{"formula": "monoclinic AsSe2", "sg": "No. 5", "xc": "r²SCAN+D4", "work function difference ΔΦ between the two faces of a free-standing layer [eV]": 0.00}
{"formula": "InS", "sg": "P63/mmc", "xc": "vdW-DF3-opt2", "work function difference ΔΦ between the two faces of a free-standing layer [eV]": 0.00}
{"formula": "rhombohedral As2Te2Se", "sg": "No. 166", "xc": "r²SCAN+rVV10", "work function difference ΔΦ between the two faces of a free-standing layer [eV]": 0.00}
{"formula": "rhombohedral bismuth telluride", "sg": "No. 166", "xc": "optB86b-vdW", "work function difference ΔΦ between the two faces of a free-standing layer [eV]": 0.00}
{"formula": "β-arsenic telluride", "xc": "r²SCAN+D4", "work function difference ΔΦ between the two faces of a free-standing layer [eV]": 0.00}
{"formula": "Bi2TeS2", "sg": "R3m", "xc": "r²SCAN+rVV10", "work function difference ΔΦ between the two faces of a free-standing layer [eV]": 0.87}